First-principles data

α-cristobalite SiO2(101) with 4.9 single silanols per nm², band of the O-H stretch of weakly hydrogen-bonded OH bonded to Si (the higher in wavenumber of 2 such; one mode per cell) at the reacting site after the step O-SiMe3* + BCl3 → O-BCl2* + SiMe3Cl (earlier: SiMe3(NMe2) binds at O-H and loses NMe2 as HNMe2), 1.6 nm² cell
functional: rev-vdW-DF2
remark: not checked against measurements; the product may have lower forms
out-of-plane IR intensity per cell: 43 km/mol

β-Si<sub>3</sub>N<sub>4</sub>(0001) surface terminated with 6.0 NH<sub>2</sub> and 6.0 NH per nm², band of the scissor of NH2 bonded to Si (mixed with the scissor of NH2 bonded to Hf; 3 modes per cell) at the reacting site before the step N-H* + N-Hf(NH2)3* → (N)2Hf(NH2)2* + NH3 (earlier: HfCl4 binds at N-H and loses Cl as HCl, then NH3 replaces the grafted group's Cl with NH2, releasing HCl (three times)), 1.5 nm² cell
functional: PBEsol
remark: not checked against measurements
out-of-plane IR intensity per cell: 85 km/mol